cesium lithium plutonium bromide (Cs3Li2PuBr9) [P-3m1]
functional: r2SCAN+U
minimum Li–Br interatomic distance: 2.47 Å
minimum Pu–Br interatomic distance: 2.76 Å
minimum Cs–Br interatomic distance: 3.76 Å

LaYAu2 intermetallic [Amm2]
functional: r²SCAN
shortest Au–Au bond length: 3.08 Å
minimum La–Au interatomic distance: 3.08 Å
minimum Y–Au interatomic distance: 3.10 Å

La2Zn4Al3Sn intermetallic [P-4m2]
functional: r²SCAN
minimum Zn–Al interatomic distance: 2.47 Å
minimum Zn–Sn interatomic distance: 2.70 Å
minimum La–Zn interatomic distance: 3.32 Å

actinium copper osmium oxide (AcCuOsO6) [P1]
functional: r²SCAN
minimum Os–O interatomic distance: 1.78 Å
minimum Cu–O interatomic distance: 1.88 Å
minimum Ac–O interatomic distance: 2.45 Å